Simulation summary

We ran r2SCAN on a thin film exposing the (110) face of AgAuScY (thickness t ≈ 10 Å) and found that its work function is 3.46 eV.

We ran AM05 on a (110)-oriented monoclinic InAg8Au2 surface (#12) (7.9 Å thick film) and found that its work function is 4.07 eV.